| formula | case | method | remark | result |
|---|---|---|---|---|
| Hf0.5Zr0.5O2 (Pca2₁) | -1% biaxially strained (111) film, disorder represented by a single Hf16Zr16O64 SQS, concerted polarization flip along the tetragonal pathway | HSE06 on r2SCAN+rVV10 geometries | - | computed bandgap (at the transition state) 6.1 eV |
| anatase cell of 16 TiO2 units with 2 Ga and 1 Mo occupying Ti positions | most stable configuration found, cell and ions fully relaxed, P-4m2 symmetry | r2SCAN+rVV10 | not checked against measurements | largest oxygen shift from the ideal position 0.07 angstrom |
| clean tungsten (110) surface | ordered monolayer of the phosphonic acid C8H19O3P (R-PO(OH)2 → RPO3* + H2, R = octyl), surface density 4.04 molecules per nm², 2 in each cell | rev-vdW-DF2 | this kind of calculation missed its lab check; such tilts were far too large | average angle between the molecular tails and the surface normal 42 deg |
| MoO2Cl2 adsorbate on the mixed molybdenum/nitrogen termination of beta-Mo2N(001) | - | RPBE//rev-vdW-DF2 | the same calculation in rev-vdW-DF2 missed its lab check | E_ads (negative if bound) -3.59 eV; formation energy ΔEf with respect to solid molybdenum and gaseous HCl, H2O and H2 -4.33 eV |